DFT results

r2SCAN + SOC run on MgZnMn4S8 (I-4m2) finished: orbital moments (spins along c, Mn) = 0.007 μB, orbital moments (spins along a, Mn) = 0.000 μB
HSE06 run on ZnSn0.5Si0.5As2 (I-42d), randomly substituted solid solution finished: computed gap bowing = 0.50 eV
r2SCAN + SOC run on CrMn2CoN (P4/mmm) finished: orbital moments (spins along c, Cr) = -0.015 μB, orbital moments (spins along c, Mn) = 0.006 μB, orbital moments (spins along c, Co) = 0.081 μB, orbital moments (spins along c, N) = -0.004 μB, orbital moments (spins along a, Mn) = 0.009 μB
r2SCAN run on La2Pd4AuAl3 (P-4m2) finished: quadrupole coupling size (Au) = 85.6 MHz, highest NQR line (Au) = 42.8 MHz
r2SCAN run on TaRhIrAl (I-4m2), 193Ir Mössbauer spectrum finished: quadrupole splitting (Ir) = -1.29 mm/s, field gradient Vzz (Ir) = -8.39 ×10²¹ V/m², field gradient's asymmetry (Ir) = 0.00
r2SCAN run on Ag2SeS3 (Cc) finished: rms displacement at 298 K (S, a) = 0.134 Å, rms displacement at 298 K (S, b) = 0.130 Å, rms displacement at 298 K (S, c) = 0.146 Å
r2SCAN+rVV10 run on AgTe (C2/m) finished: daylight through a 10 nm film = 52 %
r2SCAN+rVV10 with HSE06 band edges run on Al4Sb3As (P-43m), Al vacancy (V_Al), in the growth that favours it most finished: formation energy with Fermi level in mid gap = 2.29 eV
r2SCAN run on GdOsRhSi2 (I-4m2) finished: quadrupole coupling size (Os) = 103 MHz, highest NQR line (Os) = 51.6 MHz
HSE06 + SOC run on LaY2In3Te6 (C2/m) finished: undoped Seebeck coefficient (third, 900 K) = 199 μV/K
r2SCAN run on La6Pb2C (Fm-3m) finished: field gradient Vzz (La) = -8.24 ×10²¹ V/m², field gradient's asymmetry (La) = 0.02, quadrupole coupling size (La) = 41.0 MHz, highest NQR line (La) = 8.79 MHz, field gradient Vzz (C) = -0.10 ×10²¹ V/m², field gradient's asymmetry (C) = 0.00
r2SCAN + SOC run on CoNiPd3 (P21/m) finished: magnetic anisotropy constant = 0.41 MJ/m³, magnetic anisotropy energy = 0.085 meV per magnetic atom, magnetic anisotropy field = 1.5 T, magnetic hardness parameter = 1.07, bound on the energy product = 88 kJ/m³
r2SCAN+rVV10 run on P4/mmm CoPt(100) on P63/mmc BN(0001) (remark: this method failed a lab check: work of separation) finished: work of separation = 0.58 J/m²
r2SCAN run on SrPtWO6 (P312) finished: rms displacement along one axis at 298 K (Sr) = 0.092 Å, rms displacement along one axis at 298 K (Pt) = 0.068 Å, rms displacement along one axis at 298 K (W) = 0.073 Å, rms displacement along one axis at 298 K (O) = 0.094 Å
r2SCAN + SOC run on VRhPt (C2/m) finished: orbital moments (spins along [0.23 0 1], V) = 0.032 μB, orbital moments (spins along [0.23 0 1], Pt) = 0.008 μB, orbital moments (spins along [−0.57 0 1], V) = 0.007 μB, orbital moments (spins along [−0.57 0 1], Pt) = 0.007 μB
r2SCAN + SOC run on Ti5MoMn4 (P4/mmm) finished: magnetic anisotropy constant = -0.12 MJ/m³, magnetic anisotropy energy = -0.029 meV per magnetic atom
r2SCAN run on Zr5TiNi6 (C2/m) finished: mean Bader charge (Zr) = 1.45 e, mean Bader charge (Ti) = 1.33 e, mean Bader charge (Ni) = -1.43 e
r2SCAN + SOC run on CoPd2 (Immm) finished: magnetic anisotropy constant = 1.38 MJ/m³, magnetic anisotropy energy = 0.36 meV per magnetic atom, magnetic anisotropy field = 4.6 T, magnetic hardness parameter = 1.73, bound on the energy product = 116 kJ/m³
r2SCAN run on CuPdO2 (Pmna) finished: Neel temperature = 101 K, mean field temperature = 136 K, Curie Weiss temperature = -121 K, magnon bandwidth = 89 meV, fastest magnon speed = 34 km/s
r2SCAN run on La4YN4 (C2/m) finished: resistivity times mean free path along worst axis = 37.8 ×10⁻¹⁶ Ω m²
r2SCAN run on Pd6AuSn (P4/mmm) finished: field gradient Vzz (Au) = 2.40 ×10²¹ V/m², field gradient's asymmetry (Au) = 0.00, quadrupole coupling size (Au) = 31.7 MHz, highest NQR line (Au) = 15.8 MHz
r2SCAN+U+rVV10 run on TlGeVBr6 (P312) finished: Curie temperature = 21 K, mean field temperature = 31 K, magnon bandwidth = 12 meV, spin wave stiffness = 45 meV Å², exchange stiffness = 0.13 pJ/m
r2SCAN+rVV10 with HSE06 band edges run on cubic CsPbCl3(100)/cubic ZnTe(110) heterojunction (remark: this method missed its lab check) finished: conduction offset (film less substrate) = -1.11 eV
r2SCAN run on SrIrAgGe (P4/nmm) finished: field gradient Vzz (Ir) = 16.6 ×10²¹ V/m², field gradient's asymmetry (Ir) = 0.00
r2SCAN with HSE06 band edges run on Bi2Mg4O9 (P-3c1), Bi on the Mg site (Bi_Mg), site 4d at 1/3 2/3 0.02 (remark: further charges may be stable) finished: classical barrier to nonradiative capture (hole capture at charge +2) = 0.39 eV, emission peak if radiative (hole capture at charge +2) = 1.03 eV
r2SCAN+rVV10 and r2SCAN run on BaY2S4 (Cmcm) finished: hole polaron mass = 2.0 m_e
HSE06 + SOC run on NaP15 (P-1) finished: undoped Seebeck coefficient with scattering by density of states (900 K) = -878 μV/K
r2SCAN run on orthorhombic Si2N2O (Cmc2_1), F–vacancy pair moving on the N sublattice, charge state +3 (remark: In r2SCAN the search met a form with two or more host atoms on other elements' sites, 2.5 eV under the path's top; Of the many placings with an O atom on a site of N, only 15 close ones were among the starts; A path along [0 1 0] comes close, and with spin polarisation could be as low, so travel needn't be confined to one direction) finished: migration barrier (along [0 0 1]) = 5.15 eV, top of the highest hop in which the guest moves = 5.15 eV, upper bound on the migration barrier (in all three dimensions) = 7.60 eV
HSE06 run on Na3Cr2ZrSe6 (C2/m) finished: computed band gap = 0.26 eV
r2SCAN with HSE06 band edges run on NbO(AsO4) (P4/n), F on O's site, site 2c at 0.25 0.25 0.73, in the growth that favours it most (remark: further charges may be stable) finished: formation energy with Fermi level in mid gap = -0.54 eV
r2SCAN run on SrIrZnSn (R3m) finished: quadrupole coupling size (Ir) = 523 MHz, highest NQR line (Ir) = 262 MHz
r2SCAN run on Ce2PtGa (Amm2) finished: mean Bader basin volume (Ce) = 23.0 Å³, mean Bader basin volume (Pt) = 29.5 Å³, mean Bader basin volume (Ga) = 24.1 Å³